Task: estimate the PBEsol on HSE06 geometries result for Cd_Ga–Fe_Ga in wurtzite GaN in P6_3mc (charge 0, spin 2, about C1 symmetry, nucleus: Ga with 4 N at 1.93 to 1.97 Å, 3.19 Å from the atom with the most spin) (remark: the isotropic part lacks core polarization).
Answer: gallium-69 contact hyperfine constant 14.6 MHz and b(⁶⁹Ga) (axial hf term, A∥ = a + 2b) 1.62 MHz

Task: estimate the HSE06 result for Fe_Ga–Li_Ga in monoclinic Ga2O3 (charge 0, spin 5/2, on the Ga site with 4 O at a mean 1.84 Å and the Ga site with 6 O at a mean 2.00 Å, about C1 symmetry, nucleus: Ga with 6 O at 1.93 to 2.07 Å, 4.68 Å from the atom with the most spin) (remark: the isotropic part lacks core polarization).
Answer: gallium-69 contact hyperfine constant -13.3 MHz and b(⁶⁹Ga) (axial hf term, A∥ = a + 2b) -0.23 MHz

Task: estimate the HSE06 result for N_As–Se_As in zinc-blende GaAs in F-43m (charge 0, spin 1/2, about Cs symmetry, nucleus: Ga with 1 N at 2.04 Å, 2 As at 2.50 Å and 1 Se at 2.70 Å, with the most spin) (remark: this charge is never the stable one; the cell is far too small for this state; the isotropic part lacks core polarization).
Answer: gallium-69 contact hyperfine constant 1257 MHz and b(⁶⁹Ga) (axial hf term, A∥ = a + 2b) 1.49 MHz